First-principles data

At the PBEsol, at 300 K with vibrations level, HO₈V₄ (#6) shows a vibrationally corrected PBEsol equilibrium volume at 300 K of 9.22 Å3/atom. According to r2SCAN+rVV10, copper selenophosphate (#31) has a magnetization M of 0.0 μ_B/atom. At the r²SCAN level, I₃N₂NaSr₄ (#187) shows a ΔEf of -1.3 eV atom⁻¹. According to an optimally tuned hybrid (PBE-based, with a spin-orbit correction), cubic barium fluoride has a computed optimally tuned hybrid-functional separation between the lowest direct gap and the fundamental gap of 0.09 eV. At the HSE06+D3 level, LiAuBr4 (C2/c) shows a computed bandgap of 1.9 eV. At the r²SCAN level, the Y-Sc-Ni-Al compound YScNiAl₂ (#12) shows a volume of 20 Å3/atom. At the r²SCAN level, Hf2ZrB6 (P6/mmm) shows a volume of 10 Å3/atom. At the r²SCAN level, the Pd-Zn-Al compound Pd₄Zn₃Al (#123) shows a G of 50 GPa and a Young's modulus E of 136 GPa. At the r2SCAN+U level, Mn2VSbO6 (R-3) shows a computed bandgap of 0.0 eV. According to r2SCAN+rVV10, cesium thallium iron chloride (Cs₂TlFeCl₆) (#225) has a ΔEf of -1.7 eV atom⁻¹. At the rev-vdW-DF2 level, InSeTeTl (#46) shows a volumetric mass density of 7.11 g cm⁻³ and a formation energy ΔEcp relative to the most competing phases of 11 meV atom⁻¹. At the r²SCAN level, Rb3Ag3P2 (R-3m) shows a ΔEf of -0.4 eV atom⁻¹. According to r2SCAN+rVV10, lanthanum yttrium iodide (LaYI₃) (#12) has a computed smallest direct band-gap energy Eg,dir of 0.60 eV. According to HSE06, thallium iron oxide (TlFeO₂) (#155) has a volume of 16 Å3/atom. According to PBE, sodium gold vanadium oxide (Na₃AuV₂O₄) (#164) has a maximum local moment m_max of 1.37 Bohr magnetons, a net magnetization of 0.00 T, an unsigned degree of spin polarisation at EF of 0.0 % and an energy advantage of parallel spin alignment over the best alternative arrangement of -61 meV per magnetic atom. According to r2SCANh, lithium magnesium sulfide (Li₂MgS₂) (#156) has a computed bandgap of 4.5 eV. At the r2SCAN+rVV10 level, gadolinium iron iodide (Gd₂FeI₂) (#166) (remark: the magnetic order is undecided) shows a magnetization M of 0.0 μ_B/atom. At the r²SCAN level, LiAgF4 (I-4) shows a computed smallest direct band-gap energy Eg,dir of 2.46 eV. According to an independent-particle absorption spectrum (r2SCAN+rVV10, shifted to HSE06's gap), titanium tin selenide (TiSnSe₃) (#62) (gap: HSE06, wavelength: 589, thickness: 500) has a computed optical absorption edge minus bandgap of 0.17 eV, a spread in the absorption edge across light polarizations of 0.18 eV, an α at λ = 589 nm of 45.77 per μm, a maximum theoretical power conversion efficiency (PCE) of a solar absorber layer 500 nm thick of 17.5 %, a refractive index at 589 nm of 3.72 and a Δn at 589 nm of 0.488. At the r2SCAN+U fit to orders, mean field level, chromium tungsten oxide (Cr₃WO₈) (#3) (transition: Curie) shows a mean-field TC from exchange constants fitted to the energies of magnetic configurations of 431 K. According to r²SCAN, Cd2ReO4 (Imm2) has a maximum local moment m_max of 0.79 Bohr magnetons, a net magnetization of 0.00 T and an energy advantage of parallel spin alignment over the best alternative arrangement of -61 meV per magnetic atom. According to HSE06, ClORb₃ (#140) has a magnetization M of 0.0 μ_B/atom. According to r2SCAN+rVV10, EuF₆Si (#166) has a ΔEf of -3.8 eV atom⁻¹. At the r2SCAN+rVV10 level, Br₄Cs₂I₂Sn (#139) shows a magnetization M of 0.0 μ_B/atom.